First-principles data

1. Rb2KNaPb4Sb4 in No. 8: DFT-PBEsol average distance from K to its 7 nearest neighbors 3.532 angstrom, average distance from Na to its 7 nearest neighbors 3.468 angstrom